Simulation summary

QSGW run on Ruddlesden-Popper Ba2PbO4 (space group I4/mmm) finished: minimum direct band gap (QSGW) = 4.75 eV
QSGW run on Cu3Hg2Al3Te8 (space group P-4) finished: minimum direct band gap (QSGW) = 1.71 eV
QSGW run on Ge2NbOF7 (space group Pc, #7) finished: minimum direct band gap (QSGW) = 7.39 eV
QSGW run on Hg2Cd3TeS4 (space group I-4m2, #119) finished: minimum direct band gap (QSGW) = 1.07 eV
QSGW run on Y2Te2Se (space group R-3m, #166) finished: minimum direct band gap (QSGW) = 2.28 eV